First-principles data

According to rev-vdW-DF2//r2SCAN+rVV10, RuO4 adsorbed on a full inhibitor layer of bis(dimethylamino)dimethylsilane (bound by SiMe2(NMe2)2 → SiC6H17N2* + ½ H2; 1.9 per nm²) on Ru(0001) (clean surface) (1.57 nm² supercell) (remark: not checked against measurements; the adsorbed precursor is ionized, so this holds only at about one per cell) has an E$_{ads}$ of the molecule (negative = bound) of -1.30 eV.
According to r2SCAN+rVV10, RuO4 adsorbed on a full inhibitor layer of butylamine (bound by BuNH2 → C4H10N* + ½ H2; 6.1 per nm²) on Cu(111) (clean surface) (1.48 nm² supercell) (remark: not checked against measurements; it binds more strongly between the inhibitors; the adsorbed precursor is ionized, so this holds only at about one per cell) has an E$_{ads}$ of the molecule (negative = bound) of -0.85 eV.
At the rev-vdW-DF2//r2SCAN+rVV10 level, tetrakis(dimethylamido)hafnium adsorbed on a full inhibitor layer of acetic acid (bound by AcOH + OH* → C2H3O2* + H2O; 3.9 per nm²), less one molecule per cell, on amorphous Ta$_{2}$O$_{5}$ with 4.7×10¹⁴ OH/cm² (1.27 nm² supercell) (remark: not checked against measurements; one patch of a glass that a learned potential made; the slab has a lower form) shows an E$_{ads}$ of the molecule (negative = bound) of -1.24 eV.
At the optB88-vdW//r2SCAN+rVV10 level, RuO4 adsorbed on a full inhibitor layer of butyl(dimethylamino)dimethylsilane (bound by SiMe2(nBu)(NMe2) + H* → SiC6H15* + C2H7N; 2.1 per nm²) on amorphous SiO$_{2}$ with 4.1×10¹⁴ OH/cm² (1.45 nm² supercell) (remark: not checked against measurements; one patch of a glass that a learned potential made; the slab has a lower form) shows an E$_{ads}$ of the molecule (negative = bound) of -0.68 eV.
According to rev-vdW-DF2//r2SCAN+rVV10, WF6 adsorbed on a full inhibitor layer of acetylacetone (enol) (bound by Hacac → C5H7O2* + ½ H2; 3.4 per nm²) on clean TiN(100) (1.78 nm² supercell) (remark: not checked against measurements; its electronic state is in doubt; the adsorbed precursor is ionized, so this holds only at about one per cell) has an E$_{ads}$ of the molecule (negative = bound) of -1.03 eV.
According to rev-vdW-DF2//r2SCAN+rVV10, bis(ethylcyclopentadienyl)ruthenium adsorbed on a full inhibitor layer of bis(dimethylamino)dimethylsilane (bound by SiMe2(NMe2)2 → SiC4H12N* + C2H6N*; 1.3 per nm²), less one molecule per cell, on bare W(110) (1.48 nm² cell) (remark: not checked against measurements) has an E$_{ads}$ of the molecule (negative = bound) of -2.83 eV.
At the ωB97M-V//r2SCAN+rVV10 level, Mo(CO)6 adsorbed on a full inhibitor layer of methanesulfonic acid (bound by MeSO3H + OH* → CH3SO3* + H2O; 3.6 per nm²) on amorphous Al2O3 with 7.2 OH per nm² (1.11 nm² cell) (remark: not checked against measurements; one patch of a glass that a learned potential made; the slab has a lower form) shows an E$_{ads}$ of the molecule (negative = bound) of -0.61 eV.
At the r2SCAN+rVV10 level, PH3 adsorbed on a-Si$_{3}$N$_{4}$ slab terminated by NH$_{2}$ (4.3 nm⁻²) and NH (4.3 nm⁻²) (1.16 nm² supercell) (remark: not checked against measurements; one patch of a glass that a learned potential made; the slab has a lower form) shows an E$_{ads}$ of the molecule (negative = bound) of -0.34 eV.